Ga-Zn-O in the amorphous phase (Ga:Zn at. ratio 1:5), O atom (bonded to 4 Zn; 3.12 Å from the defect) at an O vacancy holding two H (charge 0; as two H on metals; the missing O was bonded to 4 Zn; nearest metals Zn at 2.0 Å, Zn at 2.1 Å, Zn at 2.4 Å, Zn at 2.8 Å and Zn at 2.9 Å) by r2SCAN meta-GGA (remark: such values missed their lab check; a learned potential made the glass; includes a lasting rearrangement of the glass) -> quadrupole coupling C_Q of ¹⁷O -2.53 MHz, field-gradient asymmetry η 0.51
a single Mg adatom on bare MgO(100), unreacted with the surface by rev-vdW-DF2 (remark: the same calculation in r2SCAN+rVV10 missed its lab check) -> binding energy against the free atom (positive if bound) 0.37 eV
θ-Al2O3 in C2/m, N on O's site next to a vacancy of Al, charge -2, spin 1, on the Al site with 4 O at a mean 1.77 Å and the O site with 3 Al at a mean 1.83 Å, about Cs symmetry, nucleus: O with 4 Al at 1.81 to 2.09 Å, 2.44 Å from the atom with the most spin by HSE06 hybrid DFT -> isotropic ¹⁷O hyperfine coupling a -23.6 MHz, axial ¹⁷O hyperfine coupling b (A∥ = a + 2b) -6.22 MHz, quadrupole coupling eQVzz/h of ¹⁷O -1.42 MHz, field-gradient asymmetry η 0.03, net spin on the atom (in its Voronoi cell) 0.072 electrons, net s spin on the atom (in its PAW sphere) 0.006 electrons
O_i point defect near the interface of a-HfO2 on a-SiO2, within amorphous HfO2, 3.4 Å off interface 2, attached to 2 O in charge state q = +2, to 4 Hf in charge state q = -2 by HSE06 hybrid DFT (remark: one site in one model; a metastable level; the glass itself may hold the carrier; its depth differs with its charge; this method missed its lab check; includes rebonding) -> vertical level above valence band of amorphous HfO2 (charge +1 to 0) 2.74 eV, relaxation energy after the vertical transition (charge +1 to 0) 2.64 eV, mass-weighted displacement ΔQ between the charge states (+1/0) 15.8 amu^½ Å
yttrium and phosphorus co-doped HfO2, monoclinic P21/c polymorph, 3.12% and 3.12% of cation sites respectively, cell and ions relaxed to zero stress, single Hf30YPO64 SQS cell by r2SCAN+rVV10 (remark: not checked against measurements) -> computed band gap (counting any defect levels) 4.66 eV
third saddle point along the reaction path for Al–As bond rupture by H3PO4 in water-solvated Al(OH)2(H2O)-AsH2 (cluster model for AlAs), 3 further explicit waters, etchant at 1 mol/L, a path on which the metal first binds the new group; at this point: H transfer by B3LYP-D4/C-PCM -> Al-As distance (bond to the leaving group) 2.498 Å, magnitude of the imaginary frequency 1166 cm-1
tetragonal SrTiO3, Co_Ti, charge +1, spin 1, about C1 symmetry, nucleus: O with 1 Co at 1.85 Å, 1 Ti at 2.14 Å and 4 Sr at 2.69 to 2.76 Å, 1.85 Å from the atom with the most spin by PBEsol on HSE06 geometries (remark: a lower, rearranged state exists; some of the distortion may be the host's own) -> isotropic ¹⁷O hyperfine coupling a -2.07 MHz, axial ¹⁷O hyperfine coupling b (A∥ = a + 2b) 3.62 MHz, quadrupole coupling eQVzz/h of ¹⁷O -8.79 MHz, net spin on the atom (in its Voronoi cell) -0.007 electrons
wurtzite ZnO in P63mc, Cu on Zn's site next to In on Zn's site, in its lowest form at each charge by DD-r2SCAN (remark: not checked against measurements) -> lowest principal value of the elastic dipole (positive if it expands the crystal) (charge 0) 4.9 eV, middle principal value of the elastic dipole (positive if it expands the crystal) (charge 0) 8.3 eV, highest principal value of the elastic dipole (positive if it expands the crystal) (charge 0) 9.9 eV